DFT results

1. 4H-SiC [P6<sub>3</sub>mc], molybdenum at an interstitial site (Mo<sub>i</sub>): r²SCAN with HSE06 band edges (remark: a lower state may be missing; less sure for a partly filled d or f shell; an unsure finite-size correction; the host's gap may be too narrow) transition level above valence band (+3/+2) 0.49 eV, transition level below conduction band (+3/+2) 2.65 eV
2. near-interface oxygen vacancy in a-SiO<sub>2</sub>/a-InGaZnO<sub>4</sub>, 2.2 Å into the amorphous InGaZnO4 from interface 2, total charge 0, reaction: the O vacancy + H2 → 2 H on its cations: r²SCAN + harmonic transition-state theory (remark: one path at one site in one model; an end point may not be fully relaxed; only H's modes are counted; no tunnelling; not checked against measurements) kinetic isotope effect on the forward rate, hydrogen over deuterium (at 125 °C) 3.6, kinetic isotope effect on the forward rate, hydrogen over deuterium (at 400 °C) 2.5